the ferroelectric LiNbO<sub>3</sub>(11-20) surface (7.8 Å thick film) was studied in WC (remark: doubtful: it includes the strain energy of another functional's geometry), where its surface formation energy equals 1.29 J m⁻².

The (10-10) surface of cobalt selenide (CoSe) (P6<sub>3</sub>/mmc) (9.2 Å thick film) was studied in PBE, where its electron work function equals 4.70 eV.